Calculated properties

## Al3Zr2C4 (No. 194)
DFT (r2SCAN) results
ρ0λ: 27.2 10⁻¹⁶ Ω m²
best-axis resistivity scaling figure of merit ρ0 × λ: 18.4 10⁻¹⁶ Ω m²
ρ0λ along the worst transport axis: 835.8 10⁻¹⁶ Ω m²
charge-current spin polarization Pj (majority spin positive): 0.00 %

## CrHfTe4 (P2/m)
r²SCAN+rVV10 results
ρ0λ: 29.4 10⁻¹⁶ Ω m²
best-axis resistivity scaling figure of merit ρ0 × λ: 22.2 10⁻¹⁶ Ω m²
ρ0λ along the worst transport axis: 46.6 10⁻¹⁶ Ω m²
charge-current spin polarization Pj (majority spin positive): 5 %

## Zr2AlN (P63/mmc)
DFT (r2SCAN) results
ρ0λ: 16.1 10⁻¹⁶ Ω m²
best-axis resistivity scaling figure of merit ρ0 × λ: 15.8 10⁻¹⁶ Ω m²
ρ0λ along the worst transport axis: 16.6 10⁻¹⁶ Ω m²
charge-current spin polarization Pj (majority spin positive): 0.00 %